Simulation summary

The point defect Si_Hf in HfZrO4 [No. 7] (total magnetic moment 1 μB for q = -1 and 0 μB for q = -2) was studied in HSE06, where its offset ΔQ of the potential energy curve minima for charge states -1 and -2 equals 2.29 amu^½ Å and its peak atomic displacement for the -1/-2 charge-state pair equals 0.17 Å.

Within DD-r²SCAN, As_Si–Cl_C in 4H-SiC [No. 186] (C(h) and Si(h) sites, M = 0 μB (q = 0) and 1 μB (q = -1)) (remark: depends on the cell's size) is found to have an offset ΔQ of the potential energy curve minima for charge states 0 and -1 of 1.47 amu^½ Å and a peak atomic displacement for the 0/-1 charge-state pair of 0.25 Å.

Ga on Si's site near the interface of Si3N4 on the polar faces of Al0.25Ga0.75N (1.9 Å into the amorphous Si3N4 from interface 1, the metal face, (0001), of Al0.25Ga0.75N against Si3N4, at a site bonded to 4 N) was studied in HSE06 (remark: one site in one model; a metastable level; includes a wider rearrangement of the stack; involves a charge at which the stack's own anions bond to each other; the defect moves or rebonds away from this site; this method missed its lab check; includes rebonding), where its total mass-weighted displacement, +1/0 equals 23.7 amu^½ Å.

interstitial O atom in the vicinity of the a-ZrO2/a-Al2O3 interface (amorphous Al2O3 side of interface 1, depth 1.5 Å, bound to 1 Al and 3 Zr in the +2 charge state, 3 Al and 1 Zr in the -2 state) was studied in HSE06 (remark: one site in one model; the defect moves or rebonds away from this site; its depth differs with its charge; this method missed its lab check; includes rebonding), where its total mass-weighted displacement, +2/0 equals 18.0 amu^½ Å.

N_Si–Ni_i in diamond cubic Si (total magnetic moment 1 μB for q = 0 and 0 μB for q = -1) was studied in DD-r²SCAN, where its offset ΔQ of the potential energy curve minima for charge states 0 and -1 equals 1.66 amu^½ Å and its peak atomic displacement for the 0/-1 charge-state pair equals 0.11 Å.

Within HISS, the point defect Cl_O in C-type Y2O3 (total magnetic moment 0 μB for q = +1 and 1 μB for q = 0) is found to have an offset ΔQ of the potential energy curve minima for charge states +1 and 0 of 2.78 amu^½ Å and a peak atomic displacement for the +1/0 charge-state pair of 0.14 Å.

Within r2SCAN, As on N's site next to interstitial N in wurtzite GaN [P63mc] (net spin 0 μB at charge +1 and 1 μB at charge 0, in a metastable form at charge +1) (remark: the pair isn't bound at some charges) is found to have an offset ΔQ of the potential energy curve minima for charge states +1 and 0 of 1.16 amu^½ Å and a peak atomic displacement for the +1/0 charge-state pair of 0.06 Å.

Within HISS, the point defect V_Mg in B1 MgO (total magnetic moment 1 μB for q = -1 and 0 μB for q = -2) is found to have an offset ΔQ of the potential energy curve minima for charge states -1 and -2 of 1.69 amu^½ Å and a peak atomic displacement for the -1/-2 charge-state pair of 0.16 Å.